r2SCAN+rVV10//rev-vdW-DF2 predicts that the splitting of surface-bound CH2NH into surface-bound CH2N and one hydrogen adatom on the nickel/silicon-terminated (010) face of NiSi (b the shortest axis, c the longest) (remark: not checked against measurements) has an energy of reaction with all species adsorbed separately of 0.52 eV.